Simulation summary

PBEsol run on tetragonal CuNi5Zn2 intermetallic [I4/mmm, No. 139], fixed CuNi5Al2 cell finished: magnetic moment = 0.13 μB per atom